The (010) face of orthorhombic HfTiSi [Pnma] (7.3 Å film) was studied in HSE06, where its density of states within about 0.2 eV of the Fermi level equals 0.712 states/eV per atom.